We ran MACE-MPA-0 (machine-learned potential) on a neutral Cu vacancy in YCu2 (Imma) (24-atom cell, Y-rich) and found that its formation enthalpy is 0.62 eV.
We ran PBEsol on F_i[0] in fluorite calcium difluoride (in the calcium-rich limit, using a cell of 24 atoms) and found that its formation enthalpy is 7.05 eV.
We ran LDA on a neutral Mo vacancy in Zr2NbMoN4 (Pmm2) (32-atom cell, from the pure elements) and found that its formation enthalpy is 0.80 eV.
We ran RPBE on Sb_i[0] in half-Heusler IrMnSb (F-43m) (24-atom supercell, referenced to the pure elements) (remark: doubtful: it includes the strain energy of another functional's geometry) and found that its formation enthalpy is 2.27 eV.
We ran WC on Se_W[0] (next to 6 Se) in ordered W0.5Mo0.5SeTe (P3m1) (48-atom supercell, referenced to the pure elements) (remark: doubtful: it includes the strain energy of another functional's geometry) and found that its formation enthalpy is 3.97 eV.
We ran PBEsol+D3(BJ) on V_Li[0] (site 2 of 2) in Na3Li3CdBr8 (C2/m) (30-atom supercell, referenced to the pure elements) and found that its formation enthalpy is 4.32 eV.
We ran PET-OMat-S (machine-learned potential) on V_In[0] (next to 1 P and 3 Sb) in ordered InP0.4As0.2Sb0.4 (Cm) (30-atom supercell, referenced to the pure elements) and found that its formation enthalpy is 1.86 eV.
We ran r2SCAN+D3(BJ) on Li_i[0] in selenium disulphide (SeS2) (C2) (in the selenium-rich limit, using a cell of 24 atoms) (remark: doubtful: it includes the strain energy of another functional's geometry) and found that its formation enthalpy is -0.86 eV.
When V_Zn[0] (site 2 of 3) in CdZn6O7 (C2/m) (42-atom supercell, referenced to the pure elements) is calculated with SevenNet-0 (machine-learned potential), the formation enthalpy is 3.01 eV.
We ran PET-MAD-S 1.6 (machine-learned potential) on Te_S[0] in Cd3SSeTe (P3m1) (24-atom supercell, referenced to the pure elements) and found that its formation enthalpy is 0.44 eV.
We ran PBE on v_Nb[0] in VNbC2 (R-3m) (28-atom supercell, referenced to the pure elements) (remark: doubtful: it includes the strain energy of another functional's geometry) and found that its formation enthalpy is 4.21 eV.
When O_i[0] in ordered Hf0.5Zr0.5TaO4 (Pm) (24-atom supercell, referenced to the pure elements) is calculated with SevenNet-0 (machine-learned potential) (remark: doubtful), the formation enthalpy is -3.15 eV.
We ran WC on V_O[0] (site 4 of 4) in ordered HfSn0.5Si0.5O4 (Cmm2) (24-atom supercell, referenced to the pure elements) (remark: doubtful: it includes the strain energy of another functional's geometry) and found that its formation enthalpy is 4.10 eV.
We ran LDA on a neutral Si vacancy in Cr3Si (Pm-3n) (32-atom cell, Si-rich) (remark: doubtful: it includes the strain energy of another functional's geometry) and found that its formation enthalpy is 4.42 eV.
When V_Ga[0] (site 2 of 2) in ordered Ga0.4In0.6As (Cm) (40-atom supercell, referenced to the pure elements) is calculated with LDA (remark: doubtful: it includes the strain energy of another functional's geometry), the formation enthalpy is 3.24 eV.
When Zn_i[0] in Zn6SSe4Te (P3m1) (36-atom supercell, referenced to the pure elements) is calculated with PBE+D3(BJ) (remark: doubtful: it includes the strain energy of another functional's geometry), the formation enthalpy is 2.70 eV.
We ran MACE-MPA-0+D3(BJ) (machine-learned potential) on V_Ga[0] (site 1 of 2) in ordered In0.5GaAl0.5O3 (R3) (40-atom supercell, referenced to the pure elements) and found that its formation enthalpy is 8.88 eV.
When a neutral O vacancy (site 4 of 4) in MgZn2O3 (R3) (24-atom cell, from the pure elements) is calculated with MACE-MPA-0+D3(BJ) (machine-learned potential), the formation enthalpy is 4.39 eV.
When In_P[0] (site 2 of 4) in ordered In0.75Ga0.25P (R3m) (32-atom supercell, referenced to the pure elements) is calculated with PBEsol (remark: doubtful), the formation enthalpy is 2.15 eV.
We ran rev-vdW-DF2 on a neutral Se vacancy (next to 1 Pt and 2 Ti) in TiPtSe2Te2 (Pm) (24-atom cell, from the pure elements) (remark: doubtful: it includes the strain energy of another functional's geometry) and found that its formation enthalpy is 2.34 eV.
We ran LDA on O_i[0] in ordered MoSe0.5Te1.5 (P-3m1) (36-atom supercell, referenced to the pure elements) (remark: doubtful: it includes the strain energy of another functional's geometry) and found that its formation enthalpy is -1.33 eV.
We ran WC on H_i[0] in Mg3Cd3S5Se (P3m1) (36-atom supercell, referenced to the pure elements) (remark: doubtful: it includes the strain energy of another functional's geometry) and found that its formation enthalpy is 1.38 eV.
We ran SevenNet-0 (machine-learned potential) on Ge_i[0] in germanium (Ge) (32-atom supercell, referenced to the pure elements) and found that its formation enthalpy is 1.58 eV.
When Nb_W[0] in Nb2WCrN2 (P4mm) (24-atom supercell, referenced to the pure elements) is calculated with PW91 (remark: doubtful: it includes the strain energy of another functional's geometry), the formation enthalpy is -0.16 eV.